DFT results

formula; symmetry; system; method; remark; surface energy σ [J/m^2]
Mg2Cd3S3Se2; Imm2; (100) face, slab thickness = 4.2 Å; DFT-r2SCAN; -; 0.42
Ta3Ge2; P4/mbm; (100) face, slab thickness = 6.8 Å; r2SCAN+SOC; -; 2.25
NaO4I; C2/c; (001) face, slab thickness = 11.7 Å; revTPSS; doubtful: it includes the strain energy of another functional's geometry; 0.13
ZrOsAs; P-62m; (10-10) surface, 22.7 Å film; r2SCAN+SOC; doubtful: it includes the strain energy of another functional's geometry; 2.08
Nb2VSi2; P4/mbm; (101) face, slab thickness = 12.4 Å; r2SCAN+SOC; -; 2.60
RhCoZnSn; F-43m; (110) face, slab thickness = 6.4 Å; SevenNet-0 (machine-learned potential); -; 1.19
Y3Te2Se; I4/mmm; (110) surface, 8.9 Å film; GAM; doubtful: it includes the strain energy of another functional's geometry; 0.21
LaPt2Ge; Cmcm; (001) face, slab thickness = 12.5 Å; DFT-PBEsol; -; 1.18
CmAs; Fm-3m; (001) face, slab thickness = 11.6 Å; DFT-HSE06; doubtful: it includes the strain energy of another functional's geometry; 0.65
AuAg4In; Cmmm; (100) face, slab thickness = 8.2 Å; HSE12; doubtful: it includes the strain energy of another functional's geometry; 0.88
Ba2ZnAsSb; P21/m; (010) face, slab thickness = 11.5 Å; DFT-PBEsol; -; 0.66
PtPd3Bi8; R-3; (0001) face, slab thickness = 3.9 Å; optB88-vdW; doubtful: it includes the strain energy of another functional's geometry; 0.40
Ta8Nb3; C2/m; (110) face, slab thickness = 4.4 Å; DFT-r2SCAN; -; 2.65
Pu2Rh2In; P4/mbm; (100) face, slab thickness = 11.1 Å; DFT (LDA); doubtful: it includes the strain energy of another functional's geometry; 1.65
CeIr2Ge2; P4/nmm; (100) face, slab thickness = 4.2 Å; DFT-r2SCAN; doubtful: it includes the strain energy of another functional's geometry; 1.42
MoCr4; I4/m; (101) face, slab thickness = 10.6 Å; DFT-HSE06; doubtful: it includes the strain energy of another functional's geometry; 3.77
Ag2CdSiSSe3; Cm; (010) face, slab thickness = 12.2 Å; DFT-r2SCAN; -; 0.41
Nb8Pd; Fmmm; (001) surface, 6.9 Å film; r2SCAN+SOC; doubtful: it includes the strain energy of another functional's geometry; 2.60
FeCo4Ni4; I4/mmm; (001) face, slab thickness = 3.5 Å; DFT-HSE06; doubtful: it includes the strain energy of another functional's geometry; 1.70
Ta2BP; P63/mmc; (11-20) surface, 6.6 Å film; DFT-r2SCAN; -; 3.22
NbMoSi; Pnma; (001) face, slab thickness = 8.0 Å; PET-MAD-S 1.6 (machine-learned potential); -; 2.71
SrRhGe3; I4mm; (100) face, slab thickness = 8.8 Å; DFT-HSE06; doubtful: it includes the strain energy of another functional's geometry; 0.93
Pt3CuAl6; P3m1; (11-20) surface, 8.4 Å film; optB88-vdW; doubtful: it includes the strain energy of another functional's geometry; 1.42
AuIn6Bi2; P2/m; (110) face, slab thickness = 7.6 Å; DFT-PBEsol; -; 0.38